Simulation summary

In2Al5GaAs8 (space group Imm2) by SCAN (remark: doubtful: it includes the strain energy of another functional's geometry) => alloy formation enthalpy from the Amm2 parent compounds InGa3As4 and InAl3As4 0.893 meV per atom
(110) theta-alumina surface, 11.4 Å thick layer by PBE+D3(BJ) => conduction band minimum below the vacuum level 3.1 eV [observed: Al2O3 (amorphous): electron affinity 3 eV]
A-type Y2O3 (space group P-3m1), neutral H interstitial, 30-atom cell, O-rich by DFT (PBEsol) => formation energy 2.5 eV
LiOH (lithium hydroxide) (space group P4/nmm), freestanding sheet, 4L by HSE06+D4 => conduction band minimum below the vacuum level 0.7 eV
Ge2SiP3 (space group Cm), sheet, 1 layer by PBE+D3(BJ) => theoretical electronic band gap 1.7 eV
titanium dioxide(B), (100) surface, 11.7 Å thick layer by HSEsol => conduction band minimum below the vacuum level 4.2 eV [observed: TiO2 (phase not stated): electron affinity 4.1 eV (from conduction band minimum versus vacuum)]
(11-20) HfSiC2 surface (space group R3m), 6.6 Å thick layer by DFT (PBE) => ionisation energy 3.8 eV
L12 NbCo3 (space group Pm-3m), (111) surface, 6.2 Å film by DFT (PBEsol) => work function 5.0 eV